First-principles data

compound & space group & case & method & ρ(300 K) [μΩ·cm] \\
\hline
HfTaZn & Fmmm, No. 69 & - & r²SCAN & 51.4 \\
YTiB4 & P6/mmm & on the lattice of YZrB4 & GGA-PBEsol & 10.4 \\
ordered MoSi₀.₅Ge₀.₅ & Amm2, No. 38 & - & GGA-PBEsol & 25.7 \\
RuNi₃Si₈ & Pm-3m, No. 221 & under biaxial strain of +2.4% in the (001) plane & r²SCAN & 15.7 \\